Computed values

| Compound | Space group | System | Method | Remark | Result |
|---|---|---|---|---|---|
| LiNbO3-type lithium tantalate | - | substitutional Ru impurity at the Li site (Ru_{Li}) | G₀W₀@r2SCAN + r2SCAN relaxation energies | less sure for a partly filled d or f shell; the host's gap is unsure; not converged with the cell's size; not checked against measurements | double donor level (1+/2+) above Ev 3.17 eV |
| a-InGaZnO₄ at a low density of 5.24 g/cm³ | - | In atom (bonded to 4 O; to 6 O without the defect; 2.53 Å from the defect) at an O vacancy (charge +2; the missing O was bonded to 2 In and 2 Zn; nearest metals Zn at 2.3 Å, In at 2.5 Å, Zn at 3.1 Å, Ga at 3.3 Å and In at 3.3 Å) | r2SCAN meta-GGA | such values missed their lab check, which had only other elements; a learned potential made the glass; the sign means little, as η is near 1 | indium-115 quadrupolar coupling C_Q 174 MHz; quadrupolar asymmetry parameter ηQ 0.98 |
| gaseous SiBr(NMe2) | - | name: bromo(dimethylamido)silicon | ωB97M-V//ωB97X-D3(BJ) | - | cation energy change on optimisation from the neutral molecule's geometry -0.48 eV |
| baddeleyite-type hafnium oxide | - | H interstitial defect paired with a H interstitial defect (Hᵢ–Hᵢ), charge -1, spin 1/2, about Ci symmetry, nucleus: Hf with 2 H at 2.05 to 2.49 Å and 7 O at 2.07 to 2.28 Å, 2.05 Å from the atom with the most spin, mean of 2 alike | r2SCAN on HSE06 geometries | this charge is never the stable one | spin density integrated over the atom's Voronoi cell 0.131 electrons |
| Li–In pair (neutral atoms, isolated) | - | most stable electronic state found, E = 0 for the dissociated atoms | scalar-relativistic CCSD(T) | not checked against measurements | interaction energy ΔE_int at 0.1 Å 9840.9 eV; interaction energy ΔE_int at 0.125 Å 6782.9 eV; interaction energy ΔE_int at 0.15 Å 4934.2 eV; interaction energy ΔE_int at 0.2 Å 2931.4 eV; interaction energy ΔE_int at 0.25 Å 1891.5 eV; interaction energy ΔE_int at 0.3 Å 1260.1 eV |
| Si at the Σ5 (310)[001] symmetric tilt grain boundary in fcc Ir | - | most stable site, one solute atom per 0.94 nm² | r2SCAN meta-GGA | - | solute-to-nearest-Ir distance for the Si solute 2.33 Å; net Bader charge of the Si solute 1.76 e; Voronoi cell volume of the Si solute 13.0 Å3 |
| diamond-cubic Ge | Fd-3m | S on Ge's site, charge +1, 1 unpaired electron, no free-carrier scattering | HSE06 (partly with r2SCAN force constants) + T-matrix and Boltzmann transport | the same calculation in r2SCAN missed its lab check on dopants that give free carriers; leaves out scattering by the defect's spin or reorientation; from a small supercell, whose images affect the defect strongly | defect density required to reduce the lattice thermal conductivity by 10% at 300 K 5.9e+18 per cm³; defect density required to reduce the lattice thermal conductivity by 50% at 300 K 1e+20 per cm³ |
| bare Ru(0001) | - | bis(ethylcyclopentadienyl)ruthenium adsorbed on a full inhibitor layer of methanesulfonic acid (bound by MeSO3H → CH3SO3* + ½ H2; 5.7 per nm²), less one molecule per cell,, 1.57 nm² cell | r2SCAN+rVV10 | - | shortest C–H distance between the molecule and an inhibitor (C in the molecule, H in the inhibitor) 2.50 Å; Ru height of the precursor above the pristine layer's top heavy atom 2.5 Å; net QTAIM (Bader) charge of the adsorbed species 0.02 e |
| interstitial H in a stack of amorphous Al2O3 between Ru(0001) electrodes | - | 3.1 Å inside the electrode from interface 1, 10.5×10¹³ per cm² | HSE06 hybrid DFT | one site in one model; run without spin; only its sign was checked against measurements | electron injection barrier shift (positive = EWF increase) 0.01 eV |
| gas-phase dissociative ionization e⁻ + TaEtCl2 → TaCl2⁺ + C2H5 + 2 e⁻ | - | - | PBE0-D3(BJ)//ωB97X-D3(BJ) | not checked against measurements; a ground state's spin is unsure | 0 K thermochemical threshold energy 10.57 eV |
| a-InGaZnO (In:Ga:Zn = 3:1:2) | - | Zn atom (bonded to 4 O; 3.09 Å from the defect) at an O vacancy holding one H (charge +1; as H on metal; the missing O was bonded to 3 In; nearest metals In at 2.0 Å, In at 2.3 Å, In at 2.5 Å, Zn at 3.6 Å and In at 3.7 Å) | LAK on r2SCAN geometries | such values missed their lab check; a learned potential made the glass; the sign means little, as η is near 1 | QCC C_Q for Zn-67 22.8 MHz |
| splitting of chemisorbed CF₂CCHC(CF₂)OH into adsorbed CF₂CCHC(CF₂)O and a hydrogen adatom on Al-terminated θ-CuAl₂(001) | - | - | harmonic transition-state theory on optB88-vdW//rev-vdW-DF2 | the same calculation in rev-vdW-DF2 missed its lab check on barriers | log10 kf(200 °C) in s⁻¹ 6.0; log10 kf(300 °C) in s⁻¹ 7.2; log10 kf(400 °C) in s⁻¹ 8.1; 300 °C reverse rate constant per site at unit coverages, log10(k/s⁻¹) -2.1; log10 of the reactive uptake coefficient per gas-surface collision at T = 300 °C 0.0 |
| a free-standing (001) film of 8 cation layers cut from polar orthorhombic (Pca21) ZrO2 | - | polar axis c, with 2 H2O taken up on each face per 27 Å² cell, faces named by its polarization as cut | r2SCAN+rVV10 | not checked against measurements; the film left that phase as it relaxed, and what it became depends on the search | average net cation charge from Bader analysis in cation layer 1, counted from the face with positive bound charge 2.70 e; average net cation charge from Bader analysis in cation layer 2, counted from the face with positive bound charge 2.68 e; average net cation charge from Bader analysis in cation layer 3, counted from the face with positive bound charge 2.67 e; average net cation charge from Bader analysis in cation layer 4, counted from the face with positive bound charge 2.67 e; average net cation charge from Bader analysis in cation layer 5, counted from the face with positive bound charge 2.67 e; average net cation charge from Bader analysis in cation layer 6, counted from the face with positive bound charge 2.67 e |
| SiO₂ glass of ordinary density modelled by the bond-switching method | - | one triplet O2 molecule | PBE0-D3(BJ) on r2SCAN+rVV10 geometries | not checked against measurements; the glass is a bond-switching model; the search can miss sites where the gas takes an electron or reacts; in some cells a structure isn't fully relaxed | median lowest-site insertion energy E_ins (5 cells, free-gas reference, negative = bound) -0.21 eV |
| amorphous Si₃N₄ with surface densities of 4.3 NH₂ and 4.3 NH per nm² | - | reaction [C2H3O2]* + Ru(EtCp)(dmpd) → dmpd* + [C2H3O2]Ru(EtCp) (Ru(EtCp)(dmpd) = (2,4-dimethylpentadienyl)(ethylcyclopentadienyl)ruthenium) at a full inhibitor layer of acetic acid (bound by AcOH + NH2* → C2H3O2* + NH3; 4.3 per nm²), less one molecule per cell,, at a gas pressure of 10 Pa, in a 1.16 nm² simulation cell | transition-state theory on optB88-vdW//r2SCAN+rVV10 | not checked against measurements; from a constrained structure, not a true saddle; its edge-sharing tetrahedra may be unusually reactive; one patch of a glass that a learned potential made; the slab has a lower form; with estimated vibrations | log10(k/s⁻¹) from the adsorbed state at 250 °C -32.7 |
| NiAl(110) (clean surface) | - | surface Al atom (bonded to 6 Ni and 4 Al, and to Cl of the adsorbate; level with the adsorbate-free surface's top heavy atom) beside reacted SiHCl3 (split into Cl2HSi (on Ni) and Cl (on Al and Ni)), adsorbate coverage of 1.08 per nm² | r2SCAN ΔSCF on r2SCAN+rVV10 geometries | its lab check passed, but had no case like this; its calibration, in a metal, may not carry over; other products may be lower | aluminum 2p3/2 electron binding energy below the Fermi level after calibration against a single experimental peak 72.94 eV |